With r2SCAN+rVV10, we obtain for the band of the Si-O stretch of O bonded to La and Si (the lower in wavenumber of 2 such; one mode per cell) at the reacting site before the step La-O-H* + HfCl4 → La-O-HfCl3* + HCl (earlier: LaCp3 binds at O-H and loses Cp as CpH, then H2O replaces the grafted group's Cp with OH, releasing CpH (twice)) on low-cristobalite SiO₂(101) (single-silanol coverage: 4.9 nm⁻²) (1.6 nm² supercell) (remark: not checked against measurements; other bonds also changed, which the equation doesn't show) an out-of-plane IR intensity per cell of 0.2 km/mol.